We ran rev-vdW-DF2 on La4CuAl (P4/mmm, No. 123) (remark: doubtful) and found that its density of states within about 0.2 eV of the Fermi level is 1.047 states/eV per atom.
We ran hybrid DFT (HSE06) on WPtRu (P4/nmm, No. 129) and found that its density of states within about 0.2 eV of the Fermi level is 0.441 states/eV per atom.
When LaAuAs (P6_3/mmc, No. 194) is calculated with HISS, the density of states within about 0.2 eV of the Fermi level is 0.535 states/eV per atom, the shear modulus (Hill average) is 52.04 GPa, the Young's modulus (Hill average) is 131.8 GPa, the elastic constant C11 is 190.0 GPa, the elastic constant C12 is 82.55 GPa and the elastic constant C13 is 52.05 GPa.
We ran DFT (PBEsol) on SrAu4ZnIn (I-4m2, No. 119) and found that its density of states within about 0.2 eV of the Fermi level is 0.374 states/eV per atom.
When TaMoCo2 (Pmmm, No. 47) is calculated with DFT (PBEsol), the density of states within about 0.2 eV of the Fermi level is 0.946 states/eV per atom, the shear modulus (Hill average) is 85.63 GPa, the Young's modulus (Hill average) is 231.6 GPa, the Drude plasma energy (mean over directions) is 6.399 eV, the resistivity times mean free path, ρλ (mean over directions) is 5.971 10⁻¹⁶ Ω m² and the Poisson's ratio (Hill average) is 0.352.
When MnP-type PtGe (Pnma, No. 62) (+3% (001) biaxial strain, out-of-plane dimension fixed) is calculated with DFT (PBEsol), the density of states within about 0.2 eV of the Fermi level is 0.261 states/eV per atom, the energy relative to the unstrained cell is 31.15 meV/atom and the mean in-plane stress, positive in tension is 9.451 GPa.
We ran mBEEF on Ta2Mo3Ni (R-3m) and found that its density of states within about 0.2 eV of the Fermi level is 1.207 states/eV per atom.
When ZrMgSi (P-6m2, No. 187) is calculated with DFT (PBEsol), the density of states within about 0.2 eV of the Fermi level is 0.380 states/eV per atom, the mean Fermi velocity is 5.518 10⁵ m/s, the shear modulus (Hill average) is 43.55 GPa, the Young's modulus (Hill average) is 113.5 GPa, the elastic constant C11 is 180.2 GPa and the elastic constant C12 is 70.08 GPa.
When TaPd (P4/nmm, No. 129) (under biaxial strain of -1.5% in the (001) plane) is calculated with HISS, the density of states within about 0.2 eV of the Fermi level is 0.323 states/eV per atom, the energy relative to the unstrained cell is 7.614 meV/atom and the mean in-plane stress, positive in tension is -5.081 GPa.
We ran DFT (r2SCAN) on CaLaSi2 (Cmcm) and found that its density of states within about 0.2 eV of the Fermi level is 0.483 states/eV per atom.
When Cs3AgTe (P6_3/m, No. 176) (-1.5% uniaxial deformation along [0001]) is calculated with DFT (r2SCAN) (remark: doubtful), the density of states within about 0.2 eV of the Fermi level is 0.353 states/eV per atom.
We ran HSE03 on B1 ZnSe (under biaxial strain of +3% in the (001) plane) and found that its density of states within about 0.2 eV of the Fermi level is 0.210 states/eV per atom, its mean Fermi velocity is 3.868 10⁵ m/s, its energy relative to the unstrained cell is 12.47 meV/atom and its mean in-plane stress, positive in tension is 3.240 GPa.